DFT results

| formula | space group | method | largest atomic moment [μB] | magnetisation [T] | size of the spin polarisation at Fermi level [%] | lead of parallel spins over the best other order [meV per magnetic atom] |
|---|---|---|---|---|---|---|
| LiRa2OsO6 | Fm-3m | r2SCAN | 0.45 | 0.08 | 92 | 18 |